Computed values

[GGA-PBEsol] cubic BaPt₄In (F4̄3m), neutral In-on-Ba antisite defect, 24-atom simulation cell, with respect to the elemental phases: formation energy = 1.94 eV
[SOGGA] orthorhombic Pt₂NiCu₅ (Pbam), neutral Ni-on-Cu antisite defect (site 3 of 3), 32-atom simulation cell, with respect to the elemental phases (remark: doubtful: it includes the strain energy of another functional's geometry): formation energy = 0.21 eV
[SevenNet-l3i5 (machine-learned potential)] ZnCr2Te4 (Fd-3m), neutral Zn-on-Cr antisite, 28-atom cell, from the pure elements: formation energy = 0.25 eV
[r2SCAN-L] AgAl7 (P4/mmm), neutral Ag vacancy, 32-atom cell, Al-rich (remark: doubtful: it includes the strain energy of another functional's geometry): formation energy = 0.59 eV